{"formula": "GaAs/Al0.125Ga0.875As grown on GaAs(001)", "xc": "HSE06+SOC", "conduction band step from GaAs to Al0.125Ga0.875As [eV]": 0.0614, "valence band step from Al0.125Ga0.875As to GaAs [eV]": 0.0738, "theoretical Eg(GaAs) [eV]": 1.30, "theoretical Eg(Al0.125Ga0.875As) [eV]": 1.44}
{"formula": "GaAs0.5625Sb0.4375/AlP grown on GaAs(001)", "xc": "HSE06+SOC", "conduction band step from GaAs0.5625Sb0.4375 to AlP [eV]": -0.506, "theoretical Eg(AlP) [eV]": 1.89}